| crystal | symmetry | system | theory | remark | result |
|---|---|---|---|---|---|
| monoclinic Cu2ZrTe3(001) surface | C2/m | 21.4 Å thick | r2SCAN | - | surface formation energy 0.3 J m-2 |
| orthorhombic Ti3In(001) surface | Pmmn | 10.5 Å thick | PBEsol | - | surface formation energy 1.7 J m-2 |
| Ti6VMoC4 | R3m | neutral V interstitial, 24-atom cell, from the pure elements | PBEsol | - | formation energy E_f 3.9 eV |
| orthorhombic Cu9Al2In | Immm | - | PET-OMat-S (machine-learned potential) | - | isotropic aggregate VS 2.071 km s⁻¹; Debye temperature from elastic constants 295.6 K |
| ScAlN2 | R3m | neutral Sc vacancy (site 1 of 2), 32-atom cell | GW (G0W0 from HSE06) | - | calculated energy of the lowest unoccupied state relative to the highest occupied state 1.454 eV |
| Fe2Co2Pd | - | (101)-oriented film, ca. 11 Å thick, in the ordered crystal's own setting | r2SCAN | - | workfunction 4.3 eV |
| tetragonal PdNi2Zn3(110) surface | P4/mmm | 3.9 Å thick | PBEsol | - | workfunction 4.6 eV |
| triclinic Ag3SbF12 | P-1 | neutral fluorine-site vacancy (site 2 of 6), simulation box of 32 atoms | LDA | - | calculated maximum gap around the Fermi energy 1.043 eV; calculated energy of the lowest unoccupied state relative to the highest occupied state 0.000 eV |
| orthorhombic HfZr2AlN | Cmcm | - | r2SCAN | - | average nearest-neighbor distance around Zr (CN = 2) 2.261 Å |
| orthorhombic TiSnS3Se(110) surface | Imm2 | 15.1 Å thick | r2SCAN+SOC | - | ionization potential 6.2 eV |
| super-Cmcm indium antimonide | - | iron substituting for indium (site 2 of 2), 1/12 substitution | PBEsol+DMFT | - | largest long-lived d-shell local moment in the paramagnetic state 2.554 μ_B; maximum instantaneous local moment of a d shell 2.747 μ_B |
| Hf3Ti2In3 | P63/mcm | - | rVV10 | doubtful: it includes the strain energy of another functional's geometry | E_f -0.1 eV per atom |